When rhombohedral magnesium nickel oxide Mg₄NiO₅ (R-3m, rhombohedral) is calculated with r²SCAN+U, the energy above the convex hull of competing phases is 39 meV per atom.
When NaInTe2 (Ibam) is calculated with r²SCAN+rVV10, the net magnetic moment μ is 0.00 μ_B/atom.